DFT results

r²SCAN+rVV10 shifted to the HSE06 gap gives triniobium octachloride (space group P3̄m1) a refractive index at long wavelengths of 2.58, an electronic permittivity of 6.66, a refractive index at 589 nm of 2.68, a birefringence at long wavelengths of 0.617, a birefringence at 589 nm of 0.701 and an onset of direct absorption at 1 per μm of 1.35 eV. r2SCAN meta-GGA predicts that Ce₃O₃S₂ (space group Pnma) has an electrons per atom (filled shells, S 3p) of 4.6 and a band centre from the Fermi level (filled shells, S 3p) of -2.88 eV. r²SCAN+rVV10 predicts that AgAu₃I₈Rb₂ (space group C2/c) has a bulk modulus of 16 GPa. r²SCAN + SOC gives InLiTe₄Zn₂ (space group I4̄2m) a valence split off energy of 0.86 eV, a valence spin splitting of 0.00 meV, a valence spin splitting coefficient α of 0.06 eV Å, a conduction spin splitting of 0.00 meV and a conduction spin splitting coefficient α of 0.06 eV Å. r2SCAN meta-GGA gives Ba₅PdSe₄ (space group I4/mmm) a r2SCAN gap without the coupling of 0.67 eV. r²SCAN+rVV10 gives KSr2SbCl8 (space group P2/m) an electrons per atom (filled shells, K 3p) of 6.0, a band centre from the valence band top (filled shells, K 3p) of -11.59 eV, an electrons per atom (filled shells, Sb 5s) of 2.0, a band centre from the valence band top (filled shells, Sb 5s) of -6.97 eV, an electrons per atom (filled shells, Sb 5p) of 1.9 and an electrons per atom (filled shells, Cl 3p) of 5.7. r2SCAN meta-GGA gives Ba7Rh(BO3)6 (space group R-3) a bulk over shear modulus of 2.36, a longitudinal sound speed of 4.72 km/s, a transverse sound speed of 2.45 km/s, a mean sound speed of 2.75 km/s, a Debye temperature of 334 K and a minimum lattice thermal conductivity of 0.89 W/(m K). r2SCAN meta-GGA predicts that Ag4ZnGa2 (space group Immm) (remark: elastically unstable) has an elastic constant (C44) of 30.6 GPa, an elastic constant (C55) of -16.1 GPa and an elastic constant (C66) of 24.3 GPa. r²SCAN+U gives Co2O3F (space group Cmce) a formation energy of -1.2 eV per atom. r2SCAN meta-GGA predicts that Au₂Ge₂LaY (space group P3m1) has a bulk modulus of 93 GPa. r²SCAN+U gives HfNiO₄Zn (space group Imma) a nearest neighbours (Zn–O) of 1.98 Å, a nearest neighbours (Hf–O) of 2.07 Å and a nearest neighbours (Ni–O) of 2.09 Å. r2SCAN meta-GGA gives Mg₃NiPd₁₂ (space group P4/mmm) a calculated band gap of 0.0 eV. r²SCAN+rVV10 gives dithionitronium hexafluoroarsenate (space group C2/m) a gap slope with pressure of -94.1 meV/GPa, a calculated gap slope with log volume of 1.76 eV, a calculated least direct gap slope with log volume of 1.82 eV and a hydrostatic bulk modulus of 18.7 GPa. r²SCAN+rVV10 gives CH2HgN5 (space group P21/c) an electrons per atom (filled shells, Hg 5d) of 9.9, a band centre from the valence band top (filled shells, Hg 5d) of -5.50 eV, an electrons per atom (filled shells, C 2p) of 2.0, a band centre from the valence band top (filled shells, C 2p) of -6.88 eV, an electrons per atom (filled shells, N 2p) of 3.6 and a band centre from the valence band top (filled shells, N 2p) of -4.99 eV. r2SCAN meta-GGA predicts that AuC₂GeSc₄ (space group P6̄m2) has a log moment slope with log volume of 2.28 and a hydrostatic bulk modulus of 110 GPa. r²SCAN shifted to the HSE06 gap gives CaCuSSe₂Tb (space group Cmcm) a refractive index at 589 nm (along a) of 2.87, a refractive index at 589 nm (along b) of 2.82 and a refractive index at 589 nm (along c) of 2.81. r2SCAN meta-GGA predicts that CuGePd (space group C2/m) has an electrons per atom (filled shells, Ge 4p) of 2.9 and a band centre from the Fermi level (filled shells, Ge 4p) of -4.19 eV. r2SCAN meta-GGA predicts that BaCuInPd (space group R3m) has an elastic constant (C11) of 105 GPa, an elastic constant (C12) of 54.5 GPa, an elastic constant (C13) of 22.1 GPa, an elastic constant (C33) of 70.8 GPa, an elastic constant (C44) of 11.1 GPa and an elastic constant (C14) of -2.5 GPa. r2SCAN meta-GGA predicts that La2Co3Si5 (space group Ibam) has a states at the Fermi level per eV per atom of its element (La 5d) of 0.47, a states at the Fermi level per eV per atom of its element (La 4f) of 0.078, a states at the Fermi level per eV per atom of its element (Co 3d) of 0.81 and a states at the Fermi level per eV per atom of its element (Si 3p) of 0.24. r2SCAN meta-GGA predicts that Hf₃Lu₄O₁₂ (space group P1̄) has a mean electron effective mass of 1.60 electron masses. r²SCAN+U+rVV10 gives Br₈Ca₂MnNa (space group P2/m) a volume of 30 Å³ per atom. r²SCAN+rVV10 predicts that BaZnMnSe3 (space group Cmcm) has a distance to the next valence band of its spin of 0.00 eV. r2SCAN meta-GGA gives LaPPd₂Sb (space group P4/nmm) an elastic constant (C11) of 161 GPa, an elastic constant (C12) of 92.2 GPa, an elastic constant (C13) of 83.1 GPa, an elastic constant (C33) of 176 GPa, an elastic constant (C44) of 34.2 GPa and an elastic constant (C66) of 36.7 GPa. r2SCAN meta-GGA gives CRu₂Sn₂Y₂ (space group C2/m) a unscreened plasma energy of free electrons of 3.35 eV, a least unscreened plasma energy over polarisations of 2.35 eV, a lowest plasmon of 15.81 eV, a sunlight absorbed by an opaque piece of 50 %, a daylight through a 10 nm film of 32 % and a width of hyperbolic range of 0.00 eV.